Computed values

Task: estimate the r2SCAN on r2SCAN+rVV10 geometries result for reacted SiMe3Cl (split into C3H9Si (on Mo) and Cl (on Mo)) on clean Mo(110) surface (0.89 nm⁻² coverage) (remark: other products may be lower).
Answer: Φ_(surface+adsorbate) 3.93 eV

Q: What does RPBE//rev-vdW-DF2 give for N₂H₄* decomposition to NH₂NH* and H* on the (111) face of rhodium carrying 1.3 acetylacetonate groups per square nanometer (1.57 nm² cell, acac: acetylacetonate)?
A: The Ea from the adsorbed reactant is 0.99 eV and the reverse reaction barrier with respect to separately adsorbed products is 1.13 eV.

Task: estimate the ωB97M-V//ωB97X-D3(BJ) result for the reaction W(C₆H₆)(CO)₂(g) + e⁻ → W(C₆H₆)(CO)⁻(g) + CO⁺(g) + e⁻ (remark: not checked against measurements; a ground state's spin is unsure).
Answer: thermochemical reaction threshold ΔE(0 K) 15.63 eV

Task: estimate the ωB97M-V//ωB97X-D3(BJ) result for the N₂H + H⁺ dissociation channel of isolated N₂H₂⁺ (parent molecule: diazene) (remark: not checked against measurements).
Answer: dissociation energy D_0 6.56 eV

Q: What does ωB97M-V//ωB97X-D3(BJ) give for gaseous Ti(OEt)2 (name: diethoxotitanium)?
A: The Ti(4s) character of the attached electron's orbital at the anion's equilibrium geometry is 61 %, the Ti(3d) character of the attached electron's orbital at the anion's equilibrium geometry is 30 %, the added-electron orbital character not attributable to occupied free-atom shells (geometry-optimized anion) is 7 % and the √⟨r²⟩ of the excess-electron orbital at the anion's equilibrium structure is 2.5 Å.

Task: estimate the hybrid DFT (HSE06) result for Hf on Pb's site in Pb2ZrTiO6 in R3m (on the 3a site with 9 O neighbours at a mean 2.77 Å, with the pure elements as reservoirs) (remark: a lower state may be missing; a hybrid suits this metal reservoir poorly; not checked against measurements).
Answer: formation energy ΔEf with the Fermi level at the center of the bandgap -4.80 eV, lowest-formation-energy charge state at midgap 2 e, E_f(q = +2, EF = E_VBM) -8.73 eV and E_f(q = +1, EF = E_VBM) -5.68 eV

Q: What does HSE06-D3(BJ)//r2SCAN+rVV10 give for HfCl4 adsorbed on a full inhibitor layer of aniline (bound by aniline + OH* → C6H6N* + H2O; 2.7 per nm²), less one molecule per cell, on amorphous TiO₂ surface with an OH density of 4.1 nm⁻² (in-plane cell area 1.46 nm²) (remark: not checked against measurements; one patch of a glass that a learned potential made)?
A: The molecular adsorption energy, E(surface + molecule) − E(surface) − E(molecule) is -2.74 eV.

Q: What does DFT (r2SCAN) give for an O-vacancy defect with NH added, near the a-Al₂O₃/a-InGaZnO₄ heterointerface (distance from interface 1 into the amorphous InGaZnO₄: 2.4 Å) (remark: one site in one model; this method missed its lab check)?
A: The N-H bond length, charge state 0 is 1.014 Å, the harmonic N-H stretch frequency at charge 0 is 3473 cm-1, the anharmonic N–H stretching frequency, charge state 0 is 3295 cm-1, the harmonic N–²H stretching frequency, charge state 0 is 2538 cm-1 and the anharmonic N-D stretch wavenumber at charge state 0 is 2443 cm-1.

Task: estimate the DFT (r2SCAN) result for wurtzite GaN doped with 4.17% Lu on the cation sites (cell and ions relaxed to zero stress, one Ga₄₆Lu₂N₄₈ SQS cell, single ferroelectric domain) (remark: not checked against measurements).
Answer: elastic constant C11 344 GPa, elastic constant C12 131 GPa, elastic constant C13 100 GPa, elastic constant C33 370 GPa and elastic constant C44 92 GPa

Q: What does DFT (r2SCAN) give for (111) cleavage through a layer of substitutional Pd on Al sites in Al in Fm3̄m, cubic (Pd coverage 3.63 atoms nm⁻² or 1 per 4 primitive 1×1 cells, no net cell charge, cleavage through a 2.30 Å interlayer gap)?
A: The rigid-body separation energy E_sep at a crack opening of 0.25 Å is 0.170 J m-2, the rigid-body separation energy E_sep at a crack opening of 0.45 Å is 0.434 J m-2, the rigid-body separation energy E_sep at a crack opening of 0.65 Å is 0.711 J m-2, the rigid-body separation energy E_sep at a crack opening of 0.9 Å is 1.007 J m-2, the rigid-body separation energy E_sep at a crack opening of 1.4 Å is 1.404 J m-2 and the rigid-body separation energy E_sep at a crack opening of 2.2 Å is 1.708 J m-2.

Task: estimate the HSE06 ΔSCF on r2SCAN+rVV10 geometries result for an O atom (in C3H11HfO6Ti; bonded to C, Ti and Hf) of the adsorbed product of the step Hf-O-H* + Ti(OMe)4 → Hf-O-Ti(OMe)3* + MeOH (earlier: HfCl4 binds at O-H and loses Cl as HCl, then H2O replaces the grafted group's Cl with OH, releasing HCl (three times)) on α-cristobalite SiO2(101) with 4.9 single silanols per nm² (coverage 0.61 per nm²) (remark: its lab check passed, but had no case like this; the product may have lower forms).
Answer: binding energy Eb of the oxygen 1s level with respect to the vacuum level of the surface without adsorbates (calibrated to one measured line) 538.12 eV and ΔBE(O 1s) vs. the substrate peak 0.17 eV

Task: estimate the PBE0-D3(BJ)//ωB97X-D3(BJ) result for the gas-phase dissociative ionization e⁻ + Pt(CO)2(SMe2) → Pt(CO)(SMe2) + CO⁺ + 2 e⁻ (remark: not checked against measurements).
Answer: thermochemical reaction threshold ΔE(0 K) 15.03 eV

Q: What does DFT-PBEsol give for an arsenic interstitial defect in sinoite (N₂OSi₂) (lowest-energy structure on the migration pathway) (remark: a rival form or path lies close; not checked against measurements)?
A: The algebraically smallest eigenvalue of Pij, the elastic dipole tensor, in the -1 charge state with EF at the valence-band edge (positive if the crystal expands) is 1.7 eV, the intermediate principal value of the elastic dipole tensor (positive = expansive) for charge state -1, Fermi level at the VBM is 4.9 eV and the P1 in the -1 charge state for EF = Ev (elastic dipole principal values ordered P1 ≥ P2 ≥ P3, positive for dilatation of the crystal) is 24.1 eV.

Task: estimate the r2SCAN+rVV10 result for a surface O atom (bonded to 3 Zn, and to Zn of the adsorbate; 0.1 Å below the adsorbate-free surface's top heavy atom) beside the adsorbed product of the step O-ZnEt* + O3 → O-Zn(OOOEt)* (earlier: ZnEt2 binds at O-H and loses Et as C2H6) on hydroxylated w-ZnO(0001) with a bridging OH coverage of 5.6 nm⁻² (0.92 nm⁻² coverage) (remark: the slab has an unscreened polarization field; the product may have lower forms).
Answer: O-Zn bond length (min) 2.03 Å, longest O–Zn bond length 2.17 Å and r(O_surf–Zn_ads) 1.83 Å

Q: What does optB88-vdW give for Se₂W in P6₃/mmc, hexagonal (2H, tensile loading ∥ [0001], uniaxial stress state) (remark: the same calculation in r2SCAN+rVV10 missed its lab check)?
A: The theoretical tensile strength, taken at the first true-stress peak is 1.76 GPa.

Task: estimate the r2SCAN on r2SCAN+rVV10 geometries result for a free-standing HfO₂ slab (parent phase: polar orthorhombic Pca21, orientation: (100), cation layers: 6) (polar axis: c, surface substitution: O by NH, 2 per face, cell area: 25 Å²) (remark: not checked against measurements; sensitive to the arrangement of H).
Answer: unsigned vacuum potential jump ΔV_vac between opposite faces 0.00 eV